Q: What does DFT (r2SCAN) give for a neutral vacant rubidium site in orthorhombic Rb$_{2}$AgBr$_{3}$Cl in No. 38 (28-atom cell, μ$_{i}$ = μ$_{i}$(pure element))?
A: The formation enthalpy is 4.4 eV.

Task: estimate the DFT (r2SCAN) result for a neutral Cr vacancy in BaCuCrAs2 in I-4m2 (25-atom cell, from the pure elements).
Answer: formation enthalpy 1.3 eV

Task: estimate the r2SCAN+D3(BJ) result for a neutral interstitial copper atom in trigonal ScBi$_{3}$Sb$_{2}$Te$_{9}$ in No. 156 (45-atom cell, μ$_{i}$ = μ$_{i}$(pure element)).
Answer: formation enthalpy 0.8 eV

Task: estimate the hybrid DFT (HSE06) result for the (10-10) surface of CoPt2 in P-62m (18.9 Å film) (remark: doubtful).
Answer: WF 5.0 eV

Q: What does DFT (r2SCAN) give for a neutral V vacancy in Ta2V3Co in R-3m (24-atom cell)?
A: The average outward breathing displacement of the defect's nearest neighbours is -0.097 Å and the maximum host-atom displacement is 0.146 Å.

Task: estimate the r2SCAN+SOC result for the Ti$_{2}$InN MAX phase(10$\bar{1}$0) surface (5.3 Å thick).
Answer: electronic DOS in a window of about ±0.2 eV centered on the Fermi energy 0.809 states/eV per atom

Task: estimate the v2-sregTM result for the orthorhombic Sr$_{3}$Al$_{2}$SnGe(100) surface in No. 44 (8.7 Å thick) (remark: doubtful).
Answer: electronic DOS in a window of about ±0.2 eV centered on the Fermi energy 0.407 states/eV per atom

Task: estimate the hybrid DFT (HSE06) result for the tetragonal LaCuAuGe$_{2}$(100) surface in No. 119 (8.5 Å thick).
Answer: calculated electronic band gap 0.0 eV